DFT results

rhombohedral Mn₄O₇ [R3̄]
functional: r2SCAN+U
volume: 11 A^3/atom

Cs3AuI2 [P-3m1]
functional: hybrid DFT (HSE06)
calculated smallest direct band-gap energy E_g,dir: 3.79 eV

orthorhombic BaSrWO₅ [Pnma]
functional: hybrid DFT (HSE06)
calculated smallest direct band-gap energy E_g,dir: 4.30 eV

hexagonal SmPd₆Ge₄ [P6̄m2]
functional: DFT (r2SCAN)
modulus of elasticity in shear: 46 GPa
Young's modulus (Y): 124 GPa

orthorhombic Cs₂BaSiO₄ [Cmce]
functional: DFT (r2SCAN)
mass density: 4.96 g/cm³
decomposition energy ΔE_d (compound minus competing phases): 11 meV/atom
cohesive energy: 5.06 eV per atom

trigonal GaTaW₈Se₃S₁₅ [P3̄m1]
functional: hybrid DFT (HSE06)
calculated band gap: 1.4 eV

hexagonal KMo₃Te₃ [P6₃/m]
functional: r2SCAN+rVV10
volume: 26 A^3/atom

orthorhombic InAlO₃ [Pnma], start: r²SCAN, carriers: electrons
functional: G₀W₀@r2SCAN, with spin-orbit coupling where it matters, averaged at 300 K, over all directions
average electron effective mass (G0W0): 0.30 m₀